Simulation summary

DFT-r2SCAN predicts that an ordered substitutional alloy with La occupying 1/16 of the W sites in W (Im$\bar{3}$m, cubic) (W$_{15}$La (Pm-3m), neutral cell, [100] uniaxial tension with lateral and shear stresses relaxed) has a distance between the W-W neighbours that the load stretches most (at 0% tensile strain) of 3.245 Å, a distance between the W-W neighbours that the load stretches most (at 1% tensile strain) of 3.282 Å, a distance between the W-W neighbours that the load stretches most (at 2.5% tensile strain) of 3.337 Å, a distance between the W-W neighbours that the load stretches most (at 5% tensile strain) of 3.432 Å, a distance between the W-W neighbours that the load stretches most (at 7.5% tensile strain) of 3.531 Å and a distance between the W-W neighbours that the load stretches most (at 10% tensile strain) of 3.651 Å.